tetragonal La<sub>2</sub>NiAl<sub>8</sub> (P4/mmm, tetragonal), +2.25% shear strain between [001] and [110] by PBE → mean distance to the nearest neighbour 2.816 Å, shortest distance from Al to its first shell of neighbours 2.527 Å, longest distance from Al to its first shell of neighbours 3.241 Å
orthorhombic ZnFeNiO<sub>4</sub> (Imma, orthorhombic), +1% biaxial strain in the (100) plane, other dimensions held by PBE → mean distance to the nearest neighbour 1.933 Å, shortest distance from Ni to its first shell of neighbours 1.987 Å, longest distance from Ni to its first shell of neighbours 2.117 Å
antiperovskite Co<sub>3</sub>AlC, +1.5% shear strain between [110] and [001] by PBEsol → mean distance to the nearest neighbour 1.989 Å, shortest distance from C to its first shell of neighbours 1.840 Å, longest distance from C to its first shell of neighbours 1.840 Å
trigonal Hg<sub>2</sub>PI (P3m1, trigonal), on the lattice of Cd2PI by PBE+D3(BJ) → mean distance to the nearest neighbour 2.609 Å, mean distance from the Hg site to its first shell of neighbours 2.504 Å
SnRuBa2O6 (C2/m, no. 12), constrained to the Sr2RuSnO6 lattice by PBEsol → mean distance to the nearest neighbour 2.137 Å, mean distance from the Ba site to its 5 nearest neighbours 2.804 Å
Ga2TeSe (P-3m1), +1.5% uniaxial strain along [1-100], other dimensions held by PBE+D3(BJ) → mean distance to the nearest neighbour 2.521 Å, shortest distance from Se to its first shell of neighbours 2.533 Å, longest distance from Se to its first shell of neighbours 2.545 Å
Ta3NbWMo3 (Cmm2), +1% biaxial strain in the (001) plane, other dimensions held by PBE → mean distance to the nearest neighbour 2.778 Å, shortest distance from Nb to its first shell of neighbours 2.782 Å, longest distance from Nb to its first shell of neighbours 2.853 Å
orthorhombic ZnSnPSb (Pmm2, orthorhombic), on the lattice of ZnSnPAs by r2SCAN → mean distance to the nearest neighbour 2.406 Å, mean distance from the Sb site to its 4 nearest neighbours 2.598 Å
orthorhombic BaTiO<sub>3</sub>, +3% uniaxial strain along [010], other dimensions held by PBEsol → mean distance to the nearest neighbour 2.059 Å, shortest distance from Ti to its first shell of neighbours 1.855 Å, longest distance from Ti to its first shell of neighbours 2.240 Å
tetragonal Th<sub>2</sub>Ag (I4/mcm, tetragonal), on the lattice of Th2In by r2SCAN → mean distance to the nearest neighbour 3.217 Å, mean distance from the Ag site to its 10 nearest neighbours 3.260 Å
orthorhombic Sr<sub>2</sub>PdO<sub>3</sub> (Immm, orthorhombic), +2% uniaxial strain along [001], other dimensions held by r2SCAN → mean distance to the nearest neighbour 2.208 Å, shortest distance from O to its first shell of neighbours 2.003 Å, longest distance from O to its first shell of neighbours 2.075 Å
ZrTiSi4 (Amm2), +1% uniaxial strain along [010], other dimensions held by PBE → mean distance to the nearest neighbour 2.553 Å, shortest distance from Ti to its first shell of neighbours 2.633 Å, longest distance from Ti to its first shell of neighbours 2.813 Å